Calculated properties

GaLaBaO4 in #19
functional: HSE06
calculated lowest direct bandgap: 5.66 eV
calculated band-gap energy (incl. SOC): 5.63 eV

Os2Zr4N in #227
functional: r2SCAN
D_calc: 10.61 g/cm3
signed distance to the hull of all other phases (positive above): 34 meV atom⁻¹
E_coh: 7.14 eV atom⁻¹
DOS at E_F: 0.34 per eV per atom

VTi4O8 in #1
functional: r²SCAN+U
net magnetization: 0.0 Bohr magnetons per atom

RuGe2 in #64
functional: r2SCAN
D_calc: 8.60 g/cm3
signed distance to the hull of all other phases (positive above): 122 meV atom⁻¹
E_coh: 4.83 eV atom⁻¹
DOS at E_F: 0.11 per eV per atom

TiTeS in #164
functional: r²SCAN+rVV10
E_form: -1.1 eV atom⁻¹

Sn7Fe3 in #229, NM calculation
functional: r2SCAN
E_form: 0.3 eV atom⁻¹

Sc2AsS in #166
functional: r2SCAN
D_calc: 4.27 g/cm3
signed distance to the hull of all other phases (positive above): 6 meV atom⁻¹
E_coh: 5.34 eV atom⁻¹
DOS at E_F: 0.37 per eV per atom

V2Ti2AlN3 in #194
functional: r²SCAN+rVV10
D_calc: 5.18 g/cm3
signed distance to the hull of all other phases (positive above): 9 meV atom⁻¹
E_coh: 6.21 eV atom⁻¹
DOS at E_F: 0.25 per eV per atom

Bi2SnPt3 in #63
functional: r²SCAN+rVV10
rigidity modulus: 36 GPa
Young's modulus E: 98 GPa

Pa2MgO6(101) slab in #71
functional: the study of adsorption in HSE06+D4 (starting from r²SCAN's structures)
CO adsorption energy (HSE06+D4): -0.48 eV

ScPt2In7 in I4/mmm, (102) surface
functional: r2SCAN
surface formation energy: 0.9 J/m²

Ru2Ba3O9 in #166, point defect V_O^0, oxygen chemical potential at its upper limit
functional: r2SCAN
energy of formation: 1.0 eV

MgZr4O9 in C2/m
functional: r2SCAN
rigidity modulus: 75 GPa
Young's modulus E: 197 GPa

ordered W0.5Mo0.5 in #227
functional: r2SCAN
mean atomic volume: 16 Å³/atom

1T-ZrTe2 in #164
functional: r²SCAN+rVV10
particle elongation (Gibbs–Wulff construction): 1
flatness of the equilibrium crystal shape: 3.22
relative area of the most exposed facet family in the Wulff construction: 54 %
average surface energy of the equilibrium crystal shape: 0.36 J/m²
ΔE_f (5 nm particle): -0.947 eV atom⁻¹
sphericity of the equilibrium crystal shape: 0.75

K2Cs2TeO5 in #136
functional: HSE06
calculated band gap: 4.0 eV